Computed values

## HfSe2 monolayer supported on a polar α-In2Se3-like In2Te3 monolayer, 2×2 on √3×√3 cells, rotated by 30°, the polar layer strained to fit, the polar layer's dipole away from HfSe2, which lies on its sixfold side
r2SCAN+rVV10 results
remark: not checked against measurements
ΔEv (HfSe2 edge minus polar-layer edge): -0.042 eV
HfSe2 VBM vs. vacuum below the polar layer: -4.857 eV
CBO (HfSe2 CBM minus polar-layer CBM): -0.125 eV
HfSe2 conduction band edge position versus the vacuum level outside the polar layer's bottom surface: -3.938 eV

## monolayer boron phosphide on a polar monolayer of CuInP2Se6, 2×2 on 1×1 cells, the polar layer strained to fit, the polar layer's dipole towards boron phosphide, which lies on its side with the Cu
optB86b-vdW results
remark: not checked against measurements
valence band offset (boron phosphide's edge minus the polar layer's): 0.122 eV
valence band edge of boron phosphide relative to the vacuum below the polar layer: -5.726 eV
conduction band offset (boron phosphide's edge minus the polar layer's): 0.025 eV
conduction band edge of boron phosphide relative to the vacuum below the polar layer: -4.861 eV